{"formula": "polar dissociation of an isolated WF(NH2) molecule to W(NH2)⁺ and F⁻ by electron impact", "xc": "PBE0-D3(BJ)//ωB97X-D3(BJ)", "remark": "not checked against measurements; a ground state's spin is unsure", "thermochemical threshold at 0 K [eV]": 9.35}
{"formula": "InGaZnO4 (amorphous, low density, 5.24 g/cm³)", "case": "In atom (bonded to 4 O at 2.04 to 2.12 Å), pristine, quenched model 1", "xc": "HSE06 on r2SCAN geometries", "remark": "such values missed their lab check, which had only other elements; a learned potential made the glass", "C_Q(¹¹⁵In) [MHz]": -239}